Compound; Symmetry; Functional; Bader charge of Cl [e]
monoclinic Li₂CuCl₄ (dilithium tetrachlorocuprate(II)); C2/m; DFT (r2SCAN); -0.71
monoclinic Li₂TcCl₆; C2/m; DFT (r2SCAN); -0.59